DFT results

At the r2SCAN+U level, monoclinic ZnMn2(PO4)2·H2O (P2_1/c) shows a TN of 16 K, a magnetic transition temperature (MFA) of 32 K, a Curie–Weiss temperature of -36 K, a bandwidth of the spin-wave dispersion of 3.3 meV, a maximum magnon velocity of 1.2 km/s and a lowest magnon propagation speed of 0.66 km/s. According to DFT (r2SCAN), Nb2CoB2 (Immm) has a Nb 4d electron count per atom (filled states) of 4.1, an occupied Nb 4d band centre relative to EF of -2.78 eV, a Co 3d electron count per atom (filled states) of 7.7, an occupied Co 3d band centre relative to EF of -2.26 eV, a B 2p electron count per atom (filled states) of 2.6 and an occupied B 2p band centre relative to EF of -3.72 eV. According to r2SCAN+rVV10, 155Gd Mössbauer spectroscopy of triclinic Cl6GdLiTl2 (P-1) has an isomer shift δ at the Gd site referred to a source embedded in SmPd3 of 0.51 mm/s, a Gd quadrupole coupling constant of 0.73 mm/s, a Vzz at the Gd nucleus of 1.66 ×10²¹ V/m² and a gadolinium electric field gradient (EFG) asymmetry parameter of 0.11. At the r2SCAN+rVV10 level, monoclinic manganous thiocyanate (C2/m) shows a ⟨q_Bader⟩(Mn) of 1.42 e, a ⟨q_Bader⟩(C) of 0.59 e, a ⟨q_Bader⟩(N) of -1.45 e and a ⟨q_Bader⟩(S) of 0.15 e. At the r2SCAN+rVV10 level, rhombohedral CrI12Zr6 (R-3) shows a conduction-band effective mass of 2.20 m₀. At the r2SCAN+rVV10 level, BaSnAs (P4/nmm) shows a mean atomic volume of 33.7 Å³/atom. According to DFT (r2SCAN), monoclinic AlLa3Sn (C2/m) has a ⟨q_Bader⟩(La) of 1.01 e, a ⟨q_Bader⟩(Al) of -1.22 e and a ⟨q_Bader⟩(Sn) of -1.81 e. At the DFT (r2SCAN) level, monoclinic MnS5Zn4 (Cm) shows a theoretical direct band gap of 2.51 eV.